| Formula | Case | Method | Remark | Core-level Ga 2p3/2 binding energy (from the vacuum level of the adsorbate-free surface, calibrated to one measured line) [eV] |
|---|---|---|---|---|
| (10-10) surface of GaN with one NH2 group bound to each outermost gallium atom and one hydrogen atom to each outermost nitrogen atom | Ga atom (in C2H6Ga; bonded to 2 C, and to 2 N of the surface) of the adsorbed product of the step N-H* + GaMe3 → N-GaMe2* + CH4, adsorbed at a surface density of 1.01 × 10¹⁴ per cm² | PBEsol ΔSCF on r²SCAN+rVV10 geometries | its lab check passed, but had no case like this; its calibration, in a metal, may not carry over; the product may have lower forms | 1120.81 |
| OH-terminated β-Ga2O3(010) with 5.8 terminal and 5.8 bridging hydroxyls per nm² | surface Ga atom (bonded to 5 O, and to N of the adsorbate; 1.7 Å below the adsorbate-free surface's top heavy atom) beside the adsorbed product of the step O-H* + Zr(NMe2)4 → O-Zr(NMe2)3* + HNMe2, adsorbed at a surface density of 0.73 × 10¹⁴ per cm² | HSE06 ΔSCF on r²SCAN+rVV10 geometries | its lab check passed, but had no case like this; its calibration, in a metal, may not carry over; the product may have lower forms | 1122.25 |
| InGaZnO4 (amorphous, 6.9 surface OH per nm²) | surface Ga atom (bonded to 3 O, and to N of the adsorbate; 1.0 Å below the adsorbate-free surface's top heavy atom) beside reacted Zr(NEtMe)4 (turned into C12H33N4Zr (with H from the slab, on Ga and O)), adsorbed at a surface density of 0.43 × 10¹⁴ per cm² | r²SCAN ΔSCF on r²SCAN+rVV10 geometries | its lab check passed, but had no case like this; one small patch, and a learned potential made the glass; the surface is metastable, as it has a lower form; its calibration, in a metal, may not carry over; other products may be lower | 1121.83 |
| pristine In0.5Ga0.5As (110) facet | surface Ga atom (bonded to 3 As, and to N of the adsorbate; 0.6 Å below the adsorbate-free surface's top heavy atom) beside intact adsorbed N2H4, adsorbed at a surface density of 0.69 × 10¹⁴ per cm² | PBEsol ΔSCF on r²SCAN+rVV10 geometries | its lab check passed, but had no case like this; the alloy is an ordered stand-in; its calibration, in a metal, may not carry over | 1121.59 |
| pristine GaAs (110) facet | surface Ga atom (bonded to 3 As, and to O of the adsorbate; 0.4 Å below the adsorbate-free surface's top heavy atom) beside intact adsorbed hexafluoroacetylacetone (enol), adsorbed at a surface density of 0.74 × 10¹⁴ per cm² | r²SCAN ΔSCF on r²SCAN+rVV10 geometries | its lab check passed, but had no case like this; its calibration, in a metal, may not carry over | 1121.84 |
| OH- and H-passivated Si(100)-2×1 (one of each per dimer, OH lining one side of the row and H the other) | Ga atom (bonded to 3 Cl, and to O of the surface) of intact adsorbed GaCl3, adsorbed at a surface density of 0.85 × 10¹⁴ per cm² | PBEsol ΔSCF on r²SCAN+rVV10 geometries | its lab check passed, but had no case like this; the surface is metastable, as it has a lower form; its calibration, in a metal, may not carry over | 1122.97 |
| hydroxylated rutile SnO2(110), 4.7 OH_t and 4.7 OH_b per nm² | Ga atom (in C2H6Ga; bonded to 2 C, and to 2 O of the surface) of the adsorbed product of the step O-H* + GaMe3 → O-GaMe2* + CH4, adsorbed at a surface density of 0.78 × 10¹⁴ per cm² | PBEsol ΔSCF on r²SCAN+rVV10 geometries | its lab check passed, but had no case like this; its calibration, in a metal, may not carry over; the product may have lower forms | 1122.07 |
| (10-10) surface of AlN with one OH group bound to each outermost aluminum atom and one hydrogen atom to each outermost nitrogen atom | Ga atom (bonded to 3 C, and to O of the surface) of intact adsorbed GaMe3, adsorbed at a surface density of 1.08 × 10¹⁴ per cm² | PBEsol ΔSCF on r²SCAN+rVV10 geometries | its lab check passed, but had no case like this; the surface is metastable, as it has a lower form; its calibration, in a metal, may not carry over | 1120.86 |